r²SCAN run on Al1 Rh1 (space group Pm-3m), vacancy-mediated Ga diffusion, on Rh's site, paired with a vacancy of Rh (remark: not checked against measurements) finished: solute–vacancy binding energy (positive = attractive) = 0.21 eV
PBEsol on r2SCAN geometries run on Ta2C (space group P-3m1), Fe migration by the vacancy mechanism, on Ta's site, paired with a vacancy of Ta (remark: not checked against measurements) finished: solute–vacancy binding energy (positive = attractive) = 0.51 eV
optB86b-vdW on r2SCAN geometries run on N1 V1 (space group P-6m2), vacancy-mediated La diffusion, on V's site, paired with a vacancy of V (remark: not checked against measurements; a structure wasn't relaxed in its final electronic state) finished: solute–vacancy binding energy (positive = attractive) = 2.28 eV
PBEsol on r2SCAN geometries run on HfC (space group Fm-3m), Zn migration by the vacancy mechanism, on C's site, paired with a vacancy of C (remark: not checked against measurements) finished: solute–vacancy binding energy (positive = attractive) = 0.11 eV
optB86b-vdW on r2SCAN geometries run on NiSi2 (space group Fm-3m), Ca migration by the vacancy mechanism, on Si's site, paired with a vacancy of Si (remark: not checked against measurements) finished: solute–vacancy binding energy (positive = attractive) = 1.12 eV
PBEsol on r2SCAN geometries run on Ru1 Ti1 (space group Pm-3m), vacancy-mediated Os diffusion, on Ru's site, paired with a vacancy of Ru (remark: not checked against measurements) finished: solute–vacancy binding energy (positive = attractive) = 0.04 eV
optB86b-vdW on r2SCAN geometries run on MoN (space group Pnma), Rh migration by the vacancy mechanism, on Mo's site, paired with a vacancy of Mo, axes b < c < a (remark: not checked against measurements; the perfect host can distort, which makes this less sure) finished: solute–vacancy binding energy (positive = attractive) = 0.34 eV
r²SCAN run on Nb1 Si2 (space group P6222), vacancy-mediated Rh diffusion, on Si's site, paired with a vacancy of Si (remark: not checked against measurements) finished: solute–vacancy binding energy (positive = attractive) = 0.77 eV
RPBE on r2SCAN geometries run on Ru2Al3 (space group I4/mmm), Li migration by the vacancy mechanism, on Ru's site, paired with a vacancy of Ru (remark: not checked against measurements) finished: solute–vacancy binding energy (positive = attractive) = 0.38 eV
RPBE on r2SCAN geometries run on Ni2 Si1 (space group Pnma), vacancy-mediated Co diffusion, on Ni's site, paired with a vacancy of Ni, axes b < a < c (remark: not checked against measurements) finished: solute–vacancy binding energy (positive = attractive) = 0.01 eV
r²SCAN run on Mo3Si (space group Pm-3n), Ru migration by the vacancy mechanism, on Mo's site, paired with a vacancy of Mo (remark: not checked against measurements) finished: solute–vacancy binding energy (positive = attractive) = 0.44 eV
optB86b-vdW on r2SCAN geometries run on Al1 Ir1 (space group Pm-3m), vacancy-mediated Na diffusion, on Ir's site, paired with a vacancy of Ir (remark: not checked against measurements) finished: solute–vacancy binding energy (positive = attractive) = 0.01 eV
RPBE on r2SCAN geometries run on Al2 Pt1 (space group Fm-3m), vacancy-mediated Ag diffusion, on Al's site, paired with a vacancy of Al (remark: not checked against measurements) finished: solute–vacancy binding energy (positive = attractive) = 0.06 eV